Computed values

Within DFT (r2SCAN), substitutional Ti on the Sc site at the Σ5 (310)[001] symmetric tilt grain boundary in L1₂-ordered Al<sub>3</sub>Sc (segregation site: most compressed Sc, boundary area per solute atom = 1.06 nm²) (remark: not checked against measurements) is found to have a segregation energy from a substitutional site in bulk Al3Sc (negative if bound) of 0.02 eV.